Computed values

Mn3Co intermetallic (space group P63/mmc, #194), at 2 GPa / PBEsol+DMFT / maximum long-time d-shell magnetic moment in the paramagnetic phase 0.321 μB / max. d-shell μ_inst 2.042 μB / quasiparticle mass renormalisation 1.464
Cu2ZnSiS3Te (space group Amm2), Cm order with 42% unlike pairs / DFT-PBEsol / cell volume per atom 19.5 Å³ per atom
MnAl6 (space group Cmcm), +2.4% shear strain between [001] and [100] / DFT-PBEsol / DOS within ~0.4 eV of EF 0.345 states/eV per atom / energy difference ΔE with respect to the unstrained lattice 1.533 meV per atom / shear stress σs 1.370 GPa
C2H12F6N6Ti (space group C2/m, #12), +1.2% biaxial strain in the (001) plane / r2SCAN+rVV10 / cell volume per atom 9.4 Å³ per atom
CsKLaBiS4 (space group P2/m, #10), on the lattice of CsKLaBiSe4 / mBEEF (remark: doubtful) / directionally averaged hole effective mass (harmonic mean) 1.054 m_e
fcc Ar, -0.8% biaxial strain in the (111) plane / rVV10 / cell volume per atom 33.7 Å³ per atom
TiMoNiAl5 intermetallic (space group Pmm2, #25) / DFT-r2SCAN / cell volume per atom 14.5 Å³ per atom
ZrSnSe2Te2 (space group P-3m1, #164) / v2-sregTM / DOS within ~0.2 eV of EF 0.173 states/eV per atom